{"compound": "surface reaction H2O* → OH* + H* over Ru(10-15) at a Me-amd coverage of 2.4 per nm²", "system": "1.69 nm² cell, Me-amd: N,N'-dimethylacetamidinate", "method": "rev-vdW-DF2", "remark": "this method missed its lab check on clean surfaces' barriers; any barrier to entering the layer is left out", "TS energy vs. gas-phase reactant [eV]": 0.00}
{"compound": "surface reaction RhCl(PF3)2_ads → Rh(PF3)2_ads + Cl_ads on Rh(211) with 7.9 × 10¹⁴ cm⁻² of preadsorbed O", "system": "1.78 nm² cell", "method": "optB88-vdW//rev-vdW-DF2", "remark": "the same calculation in rev-vdW-DF2 missed its lab check on clean surfaces' barriers; the barrier may be far too high, as the path may not begin at the reactant's lowest pose; the saddle has no imaginary mode on a rigid slab; the layer rearranges into a higher form than its reference, and a lower one may exist", "TS energy vs. gas-phase reactant [eV]": -2.09}
{"compound": "surface step Mo(acac)3* → Mo(CH3C(O)CC(CH3)O)(acac)2* + H* on a slab of Mo(110) carrying 14.3 preadsorbed Al atoms per nm²", "system": "1.75 nm² cell, acac: acetylacetonate", "method": "RPBE//rev-vdW-DF2", "TS energy vs. gas-phase reactant [eV]": 1.72}
{"compound": "the reaction Ir(CH2CHCH2)3* → Ir(CH2CHCH2)2(CH2CHCH)* + H* on Ir(211) precovered with 2.2 CH2CHCH2 per nm²", "system": "1.82 nm² cell", "method": "RPBE//rev-vdW-DF2", "TS energy vs. gas-phase reactant [eV]": 1.34, "transition-state destabilization relative to the clean surface, both energies referenced to the gas (positive = less stable) [eV]": 4.04}